Simulation summary

With a learned potential, on a structure that the potential relaxed and DFT didn't, we obtain for La2HfO5 [P21/c] a V_MLIP (MLIP-relaxed geometry, not DFT-relaxed) of 13.91 Å^3/atom, a MLFF formation energy E_form of the MLFF-optimised structure without DFT re-optimisation of -3.864 eV atom⁻¹ and a MLIP energy above competing phases (MLIP-relaxed structure, no DFT relaxation) of 18 meV per atom. With a learned potential, on a structure that the potential relaxed and DFT didn't, we obtain for AgHgIn3Sb4 [P-43m] a V_MLIP (MLIP-relaxed geometry, not DFT-relaxed) of 30.91 Å^3/atom, a MLFF formation energy E_form of the MLFF-optimised structure without DFT re-optimisation of -0.031 eV atom⁻¹ and a MLIP energy above competing phases (MLIP-relaxed structure, no DFT relaxation) of 104 meV per atom.